First-principles data

We ran rev-vdW-DF2 on the reaction SiCl* → Cl* + Si* on Si-terminated HfSi(210) (axes b < c < a) and found that its Si-Cl separation at the saddle point for the dissociating bond is 2.59 Å, its magnitude of the TS imaginary frequency with the slab atoms held fixed is 36 cm-1, its net Bader charge of the adsorbate at the transition state is -0.78 e and its ZPE difference between transition state and initial state is -0.02 eV. When Al3Ni (Pnma) (stoichiometric crystal) is calculated with r²SCAN + transition-state theory with r²SCAN vibrations (remark: this method missed its lab check on diffusion in compounds; leaves out a mechanism that could be faster; a lower path may exist), the Ea(Df.u., ∥ c, 300 °C) for net transport of whole formula units, non-tracer is 2.56 eV, the base-10 logarithm of the formula-unit diffusion coefficient for net, non-tracer transport parallel to c, in cm²/s, at 100 °C is -34.8, the base-10 logarithm of the formula-unit diffusion coefficient for net, non-tracer transport parallel to c, in cm²/s, at 300 °C is -22.7, the base-10 logarithm of the formula-unit diffusion coefficient for net, non-tracer transport parallel to c, in cm²/s, at 400 °C is -19.4, the c-axis Arrhenius prefactor of the net-transport diffusivity of formula units, non-tracer is 0.7 cm²/s and the pressure-derived activation volume Va of the formula-unit mass-transport diffusivity (non-tracer), along [001] is 0.27 atomic volumes. When HfCl3 (P6_3/mcm) is calculated with rev-vdW-DF2 (remark: not checked against measurements; has imaginary modes; open d shells are described poorly without a U), the formation free energy at 200 °C including harmonic vibrational contributions, with solid Hf and Cl2 gas at 1 bar as reference states is -1.549 eV atom⁻¹, the formation free energy at 300 °C including harmonic vibrational contributions, with solid Hf and Cl2 gas at 1 bar as reference states is -1.492 eV atom⁻¹ and the formation free energy at 400 °C including harmonic vibrational contributions, with solid Hf and Cl2 gas at 1 bar as reference states is -1.435 eV atom⁻¹. We ran r²SCAN+rVV10 on a Si atom (in C4H12N2Si; bonded to 2 N, and to O and Ru of the surface) of reacted SiH2(NMe2)2 (split into C4H12N2Si (on O and Ru) and 2 × H (on Ru)) on Ru(0001) surface with a 1/4 ML p(2×2) oxygen adlayer in hcp hollow sites (adsorbed at an areal density of 0.99/nm²) (remark: other products may be lower) and found that its d_min(Si–N) is 1.71 Å, its longest Si–N bond length is 1.83 Å, its Si–O bond length to the surface is 1.62 Å, its Si–Ru bond length to the surface is 2.45 Å and its z coordinate relative to the highest non-hydrogen atom of the slab without adsorbate is 1.0 Å. We ran B2GP-PLYP-D3(BJ)//ωB97X-D3(BJ) on gaseous GeHEt3 (name: triethylgermane) (remark: not checked against measurements) and found that its vertical ionization potential is 9.50 eV and its adiabatic ionization energy is 8.59 eV. When In–N bond cleavage in InCl2(H2O)-NH2 (a cluster model of InN) by HCl in aqueous solution (explicit solvation by 3 extra waters, 1 molar etchant in preassociated form, bond from metal to entering group formed first) is calculated with ωB97M-V/SMD//B3LYP-D4 (remark: this method missed its lab check; the metal has fewer neighbors than in many solids, so may react far more easily than its film; the metal may hold too few waters; ωB97M-V's barriers on metals are below measured ones), the activation free energy at 25 °C (largest rise from the reactants or any earlier minimum) is 49.4 kJ/mol and the log10 of the per-bond transition state theory rate in s⁻¹ at 25 °C with 1 M preformed etchant complex is 4.1. When a 4-atom cobalt nucleus on clean TiN(111) (Ti-terminated) (most stable horizontal arrangement) is calculated with DFT-PBEsol (remark: the slab's magnetism may be an artefact), the r_min(Co-Co) within the cluster is 2.35 Å, the d_min to surface Ti is 2.31 Å, the overall charge state of the cluster from Bader charge analysis is -2.58 e, the μ_spin(cluster), Hirshfeld is 4.2 μB and the adhesion energy relative to the free cluster frozen in its supported geometry (positive = bound) is 12.80 eV. When the etch reaction SnF4(s) + 3 Hhfac(g) → SnF(hfac)3(g) + 3 HF(g) of bulk solid phase of SnF4 (I4/mmm) is calculated with RPBE//r²SCAN+rVV10 (remark: only r2SCAN+rVV10 has a lab check's verdict), the overall ΔE per removed atom is 1.04 eV. When CH3CH2C(O)CHCHCHCHCH/Mo(110) is calculated with r²SCAN+rVV10//rev-vdW-DF2 (remark: the same calculation in rev-vdW-DF2 missed its lab check), the formation energy w.r.t. CH4(g) + H2O(g) + H2(g) is 5.03 eV. We ran DFT-r2SCAN on a Ga atom (with a share of the trapped electrons; neighbours O at 1.86, 1.87 and 1.99 Å; nearest metal Zn at 2.34 Å; 3.66 Å from the defect) at interstitial H (charge -1; as a hydroxyl; nearest metals Zn at 2.4 Å, Zn at 2.5 Å, Zn at 2.6 Å, In at 2.6 Å and Ga at 2.8 Å) in glassy InGaZnO4 (remark: a learned potential made the glass; it may ionize in a larger cell; metals trap two of the electrons, and in HSE06 such forms are almost never as stable as charge +1) and found that its number of s electrons gained within the atom's sphere on introducing the defect is 0.12. When the Σ5 (210)[001] symmetric tilt grain boundary in CsCl-type NiAl is calculated with r²SCAN + Landauer transport (remark: this method missed its lab check on pure metals' clean boundaries), the area-specific resistance is 0.816 fΩ m², the mean electron reflection probability is 45.3 % and the Landauer conductance per unit area is 0.5558 ×10¹⁵ S/m². We ran DFT-HSE06 on the N_O defect in a-In-Ga-Zn-O with a cation ratio of In:Ga:Zn = 1:3:2 (remark: a learned potential made the glass; not checked against measurements, and a related check on crystals missed) and found that its site-to-site spread (1σ) in the reaction energy of filling V_O from ½N2 (empty q = 0, filled q = -1, EF at the CBM) is 0.58 eV and its site-to-site spread (1σ) in the reaction energy of filling V_O from ½N2 (empty q = +2, filled q = -1, EF at the CBM) is 0.60 eV. We ran ωB97M-V/SMD//B3LYP-D4 on the first transition state for Ti-O bond cleavage by HF with H3O⁺ in the TiO2 cluster model Ti(OH)3-OTi(OH)3 in water (3 further explicit waters, etchant at 1 mol/L, its parts already together, a path on which the metal first binds the new group; at this point: Ti-F forms and H transfer) and found that its bond order (Wiberg) of the Ti–O linkage to the departing fragment is 0.83, its q_IAO(central Ti) is 1.53 e, its IAO partial charge of the leaving oxygen atom is -0.68 e and its Ti-F Wiberg bond order (forming bond) is 0.07. When the reactant adduct of the vapor-phase abstraction step Al(CH3)2Cl + Cl → Al(CH2)(CH3)Cl + HCl (S = 1/2) is calculated with ωB97M-V//ωB97X-D3(BJ) (remark: not checked against measurements), the relative enthalpy at 298 K (vs. separated reactants) is -182.2 kJ/mol. When gas-phase TeO2 fragmenting into TeO and atomic oxygen is calculated with PBE0-D3(BJ)//ωB97X-D3(BJ) (remark: not checked against measurements), the bond dissociation energy at 0 K is 3.51 eV. When an O atom (bonded to 2 In, 1 Ga and 1 Zn at 1.95 to 2.27 Å) in amorphous In-Ga-Zn oxide (In:Ga:Zn = 1:3:6) (defect-free, quenched sample 2) is calculated with LAK on r²SCAN geometries (remark: such values missed their lab check; a learned potential made the glass), the ¹⁷O NMR quadrupolar coupling parameter C_Q is 2.23 MHz. We ran HSE06 (partly with r²SCAN force constants) + T-matrix and Boltzmann transport on interstitial Al in beta-Si3N4 (P63/m) (charge +3, no free-carrier scattering, 1e20 defects/cm³) (remark: the same calculation in r2SCAN missed its lab check on dopants that give free carriers; the defect's scattering is probably a little low; this method makes the pure crystal's conductivity far too high) and found that its lattice thermal conductivity perpendicular to the c axis at 300 K is 84.3 W/mK and its phonon thermal conductivity parallel to the c-axis at T = 300 K is 174 W/mK. We ran DFT (LDA) on wz-AlN:Ca,Si with 8.33% Ca and 8.33% Si as percentages of all cation sites (fully relaxed, one Al40Ca4Si4N48 SQS, uniform switching through the layered hexagonal (P6_3/mmc) structure) (remark: the same calculation in r2SCAN+rVV10 missed its lab check; real films switch at far lower fields) and found that its intrinsic coercive field from the maximum slope of the switching path, forward is 28.7 MV/cm and its homogeneous-switching coercive field from the path's steepest slope, backward is 29.0 MV/cm. We ran HSE06 on r²SCAN geometries on an O atom (bonded to 2 In and 2 Zn; 3.73 Å from the defect) at interstitial H (charge +1; as a hydroxyl; nearest metals Zn at 2.3 Å, In at 2.4 Å, In at 2.5 Å, Zn at 2.6 Å and In at 3.0 Å) in amorphous mixed oxide of indium, gallium and zinc in the atomic proportions 5:1:6 (remark: such values missed their lab check; a learned potential made the glass) and found that its ¹⁷O NMR quadrupolar coupling parameter C_Q is 2.83 MHz. When the gas-phase dissociation Mo(vinyl)F5 → MoF5 + C2H3 is calculated with PBE0-D3(BJ)//ωB97X-D3(BJ) (remark: not checked against measurements), the bond dissociation energy at 0 K is 1.35 eV. We ran DFT-r2SCAN on an O vacancy with added 2 H near the interface of HfO2/SiO2 on Si0.75Ge0.25(001) strained to Si (0.1 Å into the amorphous SiO2 from interface 1, the upper (001) face of Si0.75Ge0.25 against SiO2) (remark: one site in one model; not checked against measurements) and found that its energy released on binding 2 free H atoms at constant charge 0 is 4.81 eV, its binding energy (positive if bound) relative to 2 free H atoms (Fermi level at the VBM of Si0.75Ge0.25) is 4.81 eV, its binding energy (positive if bound) relative to 2 free H atoms (Fermi level at mid-gap of Si0.75Ge0.25) is 4.81 eV and its binding energy (positive if bound) relative to 2 free H atoms (Fermi level at the CBM of Si0.75Ge0.25) is 4.81 eV. We ran DFT-PBEsol on polar orthorhombic (Pca21) Hf0.75Zr0.25O2 with Al on 12.5% of the cation sites and compensating vacancies on 3.12% of the O sites (σ = 0, Hf21Zr7Al4O62 SQS (one configuration), monodomain, direction 1 = longest axis, direction 3 = +P defined from the fluorite structure) (remark: not checked against measurements) and found that its stiffness coefficient C44 is 75 GPa, its stiffness coefficient C55 is 44 GPa and its stiffness coefficient C66 is 91 GPa. We ran RPBE on rescaled r²SCAN geometries on MoN (Pnma) and found that its E_form is -0.23 eV atom⁻¹. When MoN (phase not stated) is measured, the formation enthalpy is -17 kcal/mol. When Cl substituting for Si at the coincidence interface of Si-terminated CoSi2(111) with bcc Ta(110) (interfacial solute density of one atom per 1.22 nm², 5:8 surface cells in coincidence at 24.7°, tantalum layer strained by 0.5% and -1.5%) is calculated with DFT-r2SCAN (remark: not checked against measurements; an idealized interface, with no sites tried inside the Ta), the segregation energy at the most stable site, relative to a substitutional site in bulk CoSi2 (negative = favorable segregation) is -0.99 eV.